First-principles data

Task: estimate the r²SCAN+rVV10 result for an AbA BcB CaC AbA homostructure of 4 MoSe2 monolayers (anions in capital letters, lowest plane first, gate-doped equally from both sides, carrier distribution at 300 K, atoms not allowed to move) (remark: not checked against measurements).
Answer: carrier density in layer 3 from the bottom normalized to the total of 1×10¹³ electrons/cm² 0.24, carrier density in layer 4 from the bottom normalized to the total of 1×10¹³ electrons/cm² 0.09, carrier density in layer 1 from the bottom normalized to the total of 3×10¹³ electrons/cm² 0.34, carrier density in layer 2 from the bottom normalized to the total of 3×10¹³ electrons/cm² 0.25, carrier density in layer 3 from the bottom normalized to the total of 3×10¹³ electrons/cm² 0.21 and carrier density in layer 4 from the bottom normalized to the total of 3×10¹³ electrons/cm² 0.19

Task: estimate the LAK on r²SCAN geometries result for an O atom (bonded to 3 Ga at 1.83 to 2.15 Å) in amorphous In-Ga-Zn-O (In:Ga:Zn = 1:4:1) (sample 2, generated by quenching, no defect introduced) (remark: such values missed their lab check; a learned potential made the glass).
Answer: ¹⁷O C_Q 4.29 MHz

Task: estimate the HSE06-D3(BJ)//r²SCAN+rVV10 result for the etch step (*NH)2(*O)SiF + HF(g) + H2O(g) → (*NH)2SiF2 + *OH + H2O(g) (HF breaking the Si-O back bond, with H2O as the proton's relay) on a-Si2N2O slab carrying 1.7 NH2, 3.4 OH and 3.4 NH per nm² of surface (site: Si, initial bonds (Å): F 1.59, O 1.64, N 1.69, N 1.71, bond broken: 1.64 Å, cell area: 1.18 nm²) (remark: its edge-sharing tetrahedra may be unusually reactive; one patch of a glass that a learned potential made; one site of one small amorphous model; the surface is metastable, as it has a lower form).
Answer: calculated band gap Eg of the thin slab after reaction (surface states included, any gas-phase product removed) 5.26 eV, highest occupied eigenvalue of the reacted slab, referenced to the vacuum level, with no gas-phase products present -6.51 eV and lowest unoccupied energy level of the slab relative to vacuum after the reaction step and removal of any gaseous product -1.25 eV

Q: What does PBEsol on HSE06 geometries give for a native In interstitial in zinc-blende InP (charge state +2, total spin 1/2, approximate point group Td (-43m))?
A: The net unpaired spin on all indium atoms combined is 0.53 electrons and the net unpaired spin on all phosphorus atoms combined is 0.47 electrons.

Q: What does HSE06 on r²SCAN geometries give for an In atom (bonded to 5 O at 2.09 to 2.15 Å) in amorphous In-Zn oxide (In:Zn = 1:3) (defect-free, quenched sample 4) (remark: such values missed their lab check, which had only other elements; a learned potential made the glass)?
A: The ¹¹⁵In quadrupolar coupling constant C_Q is 138 MHz.

Q: What does r²SCAN-D4//ωB97X-D3(BJ) give for the gas-phase dissociation SnF4(SMe2) → SnF4 + Me2S (remark: not checked against measurements)?
A: The bond strength (BDE, 0 K) is 1.10 eV.

Q: What does r²SCAN ΔSCF on r²SCAN+rVV10 geometries give for a surface O atom (bonded to H and Si, and to Mo of the adsorbate; donating an H bond to O; 0.1 Å below the adsorbate-free surface's top heavy atom) beside the adsorbed product of the step O-MoCl4* + MeOH → O-MoCl3(OMe)* + HCl (earlier: MoCl5 binds at O-H and loses Cl as HCl) on OH-terminated α-cristobalite SiO2(101) bearing 4.9 single Si–OH groups per square nanometer (coverage 0.61 × 10¹⁴ cm⁻²) (remark: its lab check passed, but had no case like this; the product may have lower forms)?
A: The O 1s core-level binding energy (CLBE, from the surface's pre-adsorption vacuum level, aligned to one measured peak) is 539.03 eV, the O 1s binding energy shift relative to the substrate peak is 1.06 eV, the initial-state contribution to the O 1s core-level shift relative to the substrate peak is 1.16 eV and the O 1s final-state shift vs. the substrate line is -0.10 eV.

Q: What does LAK on r²SCAN geometries give for the O atom (of those within 4 Å) whose 1s level changes most at an O vacancy (charge 0) in amorphous InGaZnO4 (remark: such values missed their lab check; a learned potential made the glass; some sites may ionize in a larger cell; some sites include a lasting rearrangement of the glass)?
A: The size of the quadrupole coupling C_Q of ¹⁷O (mean over the 5 sites where it's bonded to 1 In, 1 Ga and 2 Zn) is 2.33 MHz and the mean absolute nuclear quadrupole coupling constant C_Q of oxygen-17 across the 4 sites bonded to 1 indium and 3 zinc neighbours is 2.38 MHz.

Q: What does HSE06 give for LaAg3Al2 (P6/mmm) (cell and coordinates from the r²SCAN meta-GGA)?
A: The Sharvin conductance per unit area through the (0001) plane is 0.544 ×10¹⁵ S/m², the Sharvin conductance per unit area through the (10-10) plane is 0.454 ×10¹⁵ S/m², the Sharvin conductance per unit area through the (11-20) plane is 0.465 ×10¹⁵ S/m² and the Sharvin conductance per unit area through the (10-11) plane is 0.562 ×10¹⁵ S/m².

Task: estimate the ωB97M-V//ωB97X-D3(BJ) result for the gas-phase dissociation iPrCpH⁺ → C8H11 (SMILES C[C](C)C1=CC=CC1) + H⁺ (parent molecule: 1-isopropylcyclopentadiene) (remark: not checked against measurements).
Answer: reaction energy for dissociation at 0 K 8.94 eV

Task: estimate the HSE06 ΔSCF on r²SCAN+rVV10 geometries result for a C atom (bonded to 3 C) of intact adsorbed benzaldehyde on amorphous Al2O3 surface at a coverage of 7.2 OH per nm² (coverage 0.90 × 10¹⁴ cm⁻²) (remark: not checked against measurements; one small patch, and a learned potential made the glass; the surface is metastable, as it has a lower form; less sure, as electrons probably drifted into a level that the hole pulls down).
Answer: core-level C 1s binding-energy shift (relative to C bonded to 3 C in gaseous benzaldehyde) 0.17 eV

Q: What does CCSD(T)//ωB97X-D3(BJ) give for gaseous OsF3 (name: osmium trifluoride) (remark: not checked against measurements; includes a large, rough spin-orbit shift; not a one-electron transition, so may not be a spectrum's first strong band)?
A: The vertical detachment energy of the anion is 3.09 eV.

Task: estimate the PBEsol result for Al (Fm-3m) (under uniaxial strain perpendicular to (100), in-plane lattice parameters fixed).
Answer: Cauchy stress at 1.2% tensile strain 1.37 GPa, Cauchy stress at 3% tensile strain 3.21 GPa, Cauchy stress at 6% tensile strain 5.74 GPa, Cauchy stress at 9% tensile strain 7.68 GPa, Cauchy stress at 12% tensile strain 9.20 GPa and Cauchy stress at 15% tensile strain 10.4 GPa

Q: What does r²SCAN-D4/SMD//B3LYP-D4 give for the aqueous cleavage of the Si-N bond of SiF3-N(SiH3)2 (a cluster model of silicon nitride) by F⁻ with NH4⁺ (3 further explicit waters, etchant at 1 mol/L, its parts already together, associative path) (remark: this method missed its lab check)?
A: The relative Gibbs energy of the pre-reactive complex (25 °C, separated reactants as zero) is 29.1 kJ mol⁻¹, the G(first intermediate, adduct) − G(separated reactants) at 25 °C is -33.0 kJ mol⁻¹, the ΔG‡(TS2) with respect to the separated reactants for Si–O bond formation at 25 °C is -4.8 kJ mol⁻¹, the Gibbs free energy of the second intermediate (adduct) relative to the separated reactants at 25 °C is -11.7 kJ mol⁻¹, the G(TS3, H transfer) − G(isolated reactants) at 25 °C is -5.2 kJ mol⁻¹ and the relative free energy ΔG of the adduct INT3 at 25 °C with the separated reactants as reference is -7.3 kJ mol⁻¹.

Q: What does r²SCAN (VASP) give for As_Sb at the ISF on the (111) plane in AlSb (F-43m) (charge state 0) (remark: not checked against measurements; no larger than its uncertainty)?
A: The change in the fault energy per 1% of sites (of the Sb sites, estimated for a dilute random solution) is 0.0 mJ/m².

Q: What does r2SCAN give for a native Nb interstitial in Nb3Al (Pm-3n) (with one aluminum atom dislodged from its original site) (remark: the lattice has imaginary phonons in one or more functionals; may depend on the cell's size)?
A: The point-defect relaxation volume from a 216-site supercell calculation is 24.3 Å^3, the nearest defect atom–Al distance is 2.67 Å and the Bader charge on the Nb point-defect atom is -0.16 e.

Q: What does rev-vdW-DF2 give for MoO2Cl2 on Si-terminated hexagonal MoSi2(10-11)?
A: The longest intra-adsorbate Mo-O bond length is 1.95 Å.

Q: What does PBEsol give for the band of the Si-O stretch of OH bonded to Si (4 modes per cell) on silicon (100)-(2×1) surface with one OH group and one hydrogen atom per dimer and the groups lined up on one side of the row (lateral cell size 1.2 nm²) (remark: not checked against measurements)?
A: The infrared band strength per cell for out-of-plane polarisation is 250 km/mol.

Q: What does DD-r²SCAN give for a native O interstitial in m-HfO2 (M_tot = 1 μ_B at q = +1, M_tot = 0 μ_B at q = 0) (remark: one vibration describes it poorly; such values missed their lab check)?
A: The energy of the effective phonon mode at charge +1, 1D configuration coordinate for the +1/0 transition is 24 meV, the Huang–Rhys factor on the q = 0 potential energy surface, starting from the q = +1 structure is 56, the energy of the effective phonon mode at charge 0, 1D configuration coordinate for the +1/0 transition is 30 meV and the emission FWHM at 0 K for electron capture in charge state +1 is 0.42 eV.

Task: estimate the LAK on r²SCAN geometries result for an O atom (of a hydroxyl; neighbours Ga at 1.86 Å (which has 4 O), Ga at 1.92 Å (6 O); H at 0.996 Å; 1.0 Å from the defect) at interstitial H (charge +1; as a hydroxyl; nearest metals Ga at 2.3 Å, Ga at 2.4 Å, Ga at 2.6 Å, Zn at 2.7 Å and In at 2.7 Å) in amorphous In-Ga-Zn-O (In:Ga:Zn = 2:2:1) (remark: such values missed their lab check; a learned potential made the glass).
Answer: ¹⁷O C_Q 5.59 MHz and EFG tensor asymmetry 0.77

Q: What does PBE0-D3(BJ)//ωB97X-D3(BJ) give for the BBr2⁻ + BBr2 channel of DEA to gaseous B2Br4 (parent molecule: diboron tetrabromide) (remark: not checked against measurements)?
A: The thermochemical reaction threshold ΔE(0 K) is 2.76 eV.

Task: estimate the r2SCAN result for vacancy-assisted W migration in NbC (Fm-3m) (Nb-substitutional, in a pair with V_Nb, rich limits at Δμi = 0 or zero vacancy formation energy, whichever is reached first, without other compounds) (remark: this method missed its lab check; diffusion in real samples may be far faster).
Answer: activation energy for diffusion including vacancy formation in the niobium-rich limit 7.51 eV and activation energy for diffusion including vacancy formation in the carbon-rich limit 7.45 eV

Task: estimate the DD-RSH-CAM result for an In-for-C substitution in 4H-SiC (Wyckoff 2b site, 4-fold coordinated by Si, mean neighbour distance 1.88 Å) (remark: this method missed its lab check on levels).
Answer: E_ZPL (hole capture, initial charge -1) 2.22 eV, reorganisation energy λ for hole capture by a centre of charge -1 0.32 eV, mean phonon energy ħω for hole capture at q = -1 82 meV, lower bound on the HR factor for hole capture at charge -1 3.8, classical activation energy for non-radiative capture of a hole by the defect with charge -1 2.87 eV and peak photon energy emitted if hole capture by the -1 charge state is radiative 1.90 eV

Task: estimate the B2GP-PLYP-D3(BJ)//ωB97X-D3(BJ) result for gaseous AlF3(NHMe2) (name: (dimethylamine)trifluoroaluminium) (remark: not checked against measurements).
Answer: IP_vert 12.36 eV and adiabatic IP (cation fragments into a weakly bound complex) 9.69 eV

Q: What does r²SCAN+rVV10 give for a Ge atom (in GeH; bonded to H, and to 3 Ir of the surface) of reacted GeH4 (split into GeH (on Ir) and 3 × H (on Ir)) on uncovered (111) face of iridium (coverage 0.98 × 10¹⁴ cm⁻²) (remark: other products may be lower)?
A: The Ge–H bond length is 1.52 Å, the d_min(Ge_ads–Ir_surf) is 2.38 Å, the longest Ge–Ir bond length to the surface is 2.43 Å and the z coordinate relative to the highest non-hydrogen atom of the slab without adsorbate is 1.9 Å.

Task: estimate the LDA result for Sr-doped tetragonal (P42/nmc) HfO2 with Sr on 3.12% of cation sites and compensating vacancies on 1.56% of O sites (film constrained in plane to the (001) net of the polar phase, biaxially strained by -2%, own lowest-energy orientation, alloy modeled by one Hf31SrO63 SQS) (remark: the same calculation in r2SCAN+rVV10 missed its lab check; the tetragonal cell is distorted, and is tetragonal only on average).
Answer: ΔE relative to the polar Pca2_1 film 38.2 meV per formula unit

Task: estimate the HSE06 result for GaN (wurtzite), Ca content 8.33% and Sn content 8.33% of cation sites (no applied stress, one SQS realization with cell contents Ga40Ca4Sn4N48) (remark: not checked against measurements).
Answer: piezoelectrically stiffened longitudinal sound velocity along the c axis 7.47 km/s

Q: What does r²SCAN+rVV10//rev-vdW-DF2 give for the TiSi(210) surface reaction SiBr2N(CH3)2* → SiBrN(CH3)2* + Br* (Si-terminated slab, cell edges b < c < a) (remark: not checked against measurements)?
A: The ΔrE for separately adsorbed species is -0.24 eV.

Task: estimate the HSE06 result for the Pd adatom defect in free-standing monolayer WSe2 (2H phase) (remark: such sites, shapes and spins missed their lab check).
Answer: N_↑ − N_↓ (q = +1) 1 μB, nearest-neighbor Pd–Se distance in charge state +1 2.50 Å, perpendicular height of the Pd atom above the sheet's outermost atomic plane for q = +1 1.67 Å, Bader net charge on palladium in charge state +1 0.28 e, N_↑ − N_↓ (q = 0) 0.0 μB and nearest-neighbor Pd–Se distance in charge state 0 2.45 Å

Q: What does RPBE//rev-vdW-DF2 give for HCHO* dissociation to HCO* + H* on the NiSi(111) surface exposing both Ni and Si (remark: not checked against measurements)?
A: The ΔrE for separately adsorbed species is -0.02 eV.

Q: What does r2SCAN give for germanium-doped tetragonal-phase Hf0.5Zr0.5O2 (P42/nmc), doping level 6.25% of cation sites (film constrained in plane to the (001) net of the polar phase, biaxially strained by 0%, own lowest-energy orientation, alloy modeled by one Hf15Zr15Ge2O64 SQS) (remark: the same calculation in r2SCAN+rVV10 missed its lab check; the tetragonal cell is distorted, and is tetragonal only on average)?
A: The ΔE relative to the polar Pca2_1 film is 4.5 meV per formula unit.

Q: What does rev-vdW-DF2//r²SCAN+rVV10 give for the reaction Ni(N2H4)* + 2 Cl* → Ni vacancy + NiCl2(N2H4)(g) at a top Ni atom (originally bonded to 5 Cl) on (10-14) surface of NiCl2 (lateral cell area of 1.44 nm²) (remark: not checked against measurements)?
A: The desorption energy of the etching product is 2.89 eV.